1. ZnMgSe2 (P-4m2, no. 115), substitutional cobalt on the magnesium site (CoMg), atomically ordered alloy, growth limit most favourable to defect formation, cobalt and magnesium chemical potentials of 0 and -2.31 eV, respectively, measured from the elements: r²SCAN+rVV10 with HSE06 band edges (remark: the defect may not keep this charge in a larger cell; not checked against measurements) E_f(q = +2, EF = E_VBM) 0.17 eV
2. stibnite Sb2S3 (Pnma), interstitial N, in the growth that favours it most, with chemical potentials relative to the elements of -1.03 eV for N: r²SCAN+rVV10 with HSE06 band edges (remark: a lower state may be missing; an unsure finite-size correction; not checked against measurements) E_f(q = +5, EF = E_VBM) 0.64 eV
3. BiSbTe3 (P2/m, no. 10), substitutional magnesium on the antimony site (MgSb), atomically ordered alloy, growth limit most favourable to defect formation, magnesium and antimony chemical potentials of -1.96 and -0.19 eV, respectively, measured from the elements: r²SCAN+rVV10 with HSE06 band edges (remark: an unsure finite-size correction; not checked against measurements) E_f(q = +1, EF = E_VBM) 1.17 eV, E_f(q = -1, EF = E_VBM) 0.41 eV, defect formation energy at mid-gap 0.11 eV